Calculated properties

crystal & symmetry & method & result & observed \\
\hline
413 MAX phase AlTi₄N₃ & - & DFT (PBE) & ρ 4.75 g cm⁻³; energy relative to competing phases -24 meV/atom; cohesive energy of the solid 6.52 eV/atom; electronic DOS g(EF) 0.16 per eV per atom & density 4.76 g/cm³ \\
Mn₂O(PO₄) & C2/c, #15 & r2SCAN+U & ρ 3.97 g cm⁻³; energy relative to competing phases 21 meV/atom & - \\
monoclinic FeNbO4 & P2/c & DFT (r2SCAN) & ρ 5.40 g cm⁻³; cohesive energy of the solid 6.13 eV/atom & - \\
chalcopyrite zinc germanium arsenide & - & rev-vdW-DF2 & ρ 5.19 g cm⁻³; energy relative to competing phases -53 meV/atom & density 5.32 g/cm³ (chalcopyrite) \\
SrHf3O7 & Cm & DFT (r2SCAN) & ρ 8.67 g cm⁻³; energy relative to competing phases 114 meV/atom; cohesive energy of the solid 7.33 eV/atom & - \\
BaAlH₃ & P2₁/m, #11 & DFT (r2SCAN) & ρ 3.47 g cm⁻³; energy relative to competing phases 55 meV/atom; cohesive energy of the solid 2.97 eV/atom & - \\
NaCrSe2 & R-3m & r2SCAN+rVV10 & ρ 4.74 g cm⁻³; cohesive energy of the solid 3.67 eV/atom & - \\
Ba₂SrMoO₆ & P2₁/c, #14 & DFT (r2SCAN) & ρ 5.83 g cm⁻³; energy relative to competing phases -16 meV/atom; cohesive energy of the solid 5.72 eV/atom & - \\
YScSe₃ & Fddd, #70 & r2SCAN+rVV10 & ρ 4.75 g cm⁻³; energy relative to competing phases 25 meV/atom; cohesive energy of the solid 5.39 eV/atom & - \\
CaAs₂O₆ & P3̄1m, #162 & DFT (PBE) & ρ 4.42 g cm⁻³; energy relative to competing phases -70 meV/atom; cohesive energy of the solid 4.70 eV/atom & - \\
Sc2CCl2 & R-3m & r2SCAN+rVV10 & ρ 3.19 g cm⁻³; cohesive energy of the solid 5.63 eV/atom & - \\
RbCr₂OS₂ & Pmma, #51 & DFT (r2SCAN) & ρ 3.97 g cm⁻³; energy relative to competing phases 15 meV/atom; cohesive energy of the solid 4.22 eV/atom; electronic DOS g(EF) 0.28 per eV per atom & - \\
Li₁₃Sn₂ & P3̄m1, #164 & DFT (PBE) & ρ 1.95 g cm⁻³; cohesive energy of the solid 2.05 eV/atom; electronic DOS g(EF) 0.28 per eV per atom & - \\
Lu2Ni2Sn & P4/mbm & DFT (r2SCAN) & ρ 10.53 g cm⁻³; energy relative to competing phases 11 meV/atom; cohesive energy of the solid 4.83 eV/atom; electronic DOS g(EF) 0.54 per eV per atom & - \\
CsCuZrS3 & Cmcm & r2SCAN+rVV10 & ρ 4.51 g cm⁻³; energy relative to competing phases -114 meV/atom; cohesive energy of the solid 4.88 eV/atom & - \\
half-Heusler SmNiBi & - & DFT (PBEsol) & ρ 10.27 g cm⁻³ & - \\
FeAuF6 & P-1 & r2SCAN+U & ρ 5.53 g cm⁻³ & - \\
EuAg₅ & P6/mmm, #191 & DFT (PBE) & ρ 8.75 g cm⁻³; energy relative to competing phases -6 meV/atom; cohesive energy of the solid 2.61 eV/atom; electronic DOS g(EF) 0.55 per eV per atom & - \\
BaGeF6 & R-3m & DFT (r2SCAN) & ρ 4.84 g cm⁻³; energy relative to competing phases -127 meV/atom & density 4.56 g/cm³ \\
CuCrSe2 & P-3m1 & r2SCAN+rVV10 & ρ 6.57 g cm⁻³; energy relative to competing phases 88 meV/atom; cohesive energy of the solid 3.85 eV/atom; electronic DOS g(EF) 0.04 per eV per atom & - \\
InIr₃S₆ & P2, #3 & DFT (r2SCAN) & ρ 8.60 g cm⁻³; cohesive energy of the solid 4.64 eV/atom & - \\
MnFe₂P & Fm3̄m, #225 & DFT (PBE) & ρ 7.69 g cm⁻³; energy relative to competing phases 179 meV/atom; cohesive energy of the solid 4.54 eV/atom; electronic DOS g(EF) 0.76 per eV per atom & - \\
Ta3ReOs4B2 & P4/mbm & DFT (PBE) & ρ 18.18 g cm⁻³; cohesive energy of the solid 8.24 eV/atom; electronic DOS g(EF) 0.30 per eV per atom & - \\
LiTi₅Sn₃ & Cmcm, #63 & DFT (PBE) & ρ 6.11 g cm⁻³; cohesive energy of the solid 4.49 eV/atom; electronic DOS g(EF) 1.10 per eV per atom & - \\
TaMnP & P6̄2m, #189 & DFT (r2SCAN) & ρ 11.10 g cm⁻³; energy relative to competing phases 32 meV/atom; cohesive energy of the solid 5.60 eV/atom; electronic DOS g(EF) 0.42 per eV per atom & - \\
iridium dioxide & P4₂/mnm, #136 & DFT (PBE) & ρ 11.42 g cm⁻³; energy relative to competing phases -362 meV/atom; cohesive energy of the solid 5.32 eV/atom; electronic DOS g(EF) 0.50 per eV per atom & density 11.7 g/cm³ (tetragonal, 298 K), cohesive energy 4.6736 eV per atom (tetragonal, 0 K) \\
GdWO₄Cl & C2/m, #12 & DFT (r2SCAN) & ρ 5.83 g cm⁻³; energy relative to competing phases -17 meV/atom; cohesive energy of the solid 6.33 eV/atom & - \\
Na₂Ga₂O(BO₃)₂ & P312, #149 & DFT (r2SCAN) & ρ 3.32 g cm⁻³; cohesive energy of the solid 5.37 eV/atom & - \\
Mn₂VO₄ & Imma, #74 & DFT (r2SCAN) & ρ 4.85 g cm⁻³; energy relative to competing phases 6 meV/atom; cohesive energy of the solid 5.48 eV/atom & - \\
CuMnF4 & P2/c & r2SCAN+U & ρ 4.03 g cm⁻³; energy relative to competing phases 48 meV/atom & - \\
HfHO & P4/nmm, #129 & DFT (r2SCAN) & ρ 12.01 g cm⁻³; energy relative to competing phases 371 meV/atom; cohesive energy of the solid 5.64 eV/atom; electronic DOS g(EF) 0.50 per eV per atom & - \\
Pd5Bi4 & Pmm2 & DFT (r2SCAN) & ρ 11.70 g cm⁻³; energy relative to competing phases 35 meV/atom; cohesive energy of the solid 3.54 eV/atom; electronic DOS g(EF) 0.45 per eV per atom & - \\